The Sn_Ge–Si_Ge complex in diamond-cubic Ge (experimental lattice constants, q = 0, C_3v point group) was studied in HSE06 hybrid DFT, where its average distance between the defect Si and its 3 neighbouring Ge atoms in a supercell of 64 lattice sites sampled at a single k-point equals 2.391 Å.